Calculated properties

## tetragonal K$_{2}$GeI$_{4}$ (space group #139)
DFT (r2SCAN) results
computed bandgap: 1.01 eV

## trigonal Cd$_{3}$Be$_{5}$S$_{4}$Se$_{4}$ (space group #156)
hybrid DFT (HSE06) results
computed bandgap: 1.72 eV

## triclinic Zr$_{4}$Pt$_{2}$NiPd (space group #1)
hybrid DFT (HSE06) results
computed bandgap: 0.00 eV

## MgLaYAl (space group P-43m)
HSE03 results
computed bandgap: 0.00 eV

## rhombohedral TiNb$_{2}$Ir$_{4}$Al (space group #166)
PBEsol+DMFT results
computed bandgap: 0.00 eV

## orthorhombic V$_{5}$Tl (space group #65)
HISS+SOC results
computed bandgap: 0.00 eV

## rhombohedral S (space group #148), +1.5% biaxial strain parallel to (0001)
DSH results
computed bandgap: 4.28 eV
expt.: unstrained S (Fddd): band gap = 2.6 eV (300 K)

## 10H-ZnS
LC-ωPBE results
computed bandgap: 8.21 eV
expt.: ZnS (sphalerite, F-43m): band gap = 3.6 eV